DFT results

SevenNet-l3i5 (machine-learned potential) run on La4Ni3PtO10 [#2] finished: atomic volume = 14 A^3/atom
DFT-HSE06 run on BaCa3S4 [#65] finished: atomic volume = 26 A^3/atom
DFT (LDA) run on Mn8O [Fm-3m] (remark: doubtful: the cell isn't fully relaxed) finished: net magnetic moment μ = 0.1 μB per atom
DFT-PBEsol run on Ti4WCu3 [P4/mmm], -4.5% biaxial strain in the (100) plane finished: net magnetic moment μ = 0.1 μB per atom
DFT-HSE06 run on K2Cu [#191] finished: C44 = 0.64 GPa
DFT-PBEsol run on Ta3Si5Ge [#5] finished: Debye temperature ΘD from the average sound velocity = 525.4 K
DFT-PBEsol run on In2Cu3SnSb3 [Cm], +3% uniaxial strain along [010], other dimensions held finished: uniaxial normal stress (compression negative) = 2.534 GPa
DFT-HSE06 run on YTaN2O [#69], in the LaTaN2O lattice finished: average nearest-neighbour interatomic distance = 2.137 Å, average nearest-neighbor distance at the 8-coordinate Y site = 2.648 Å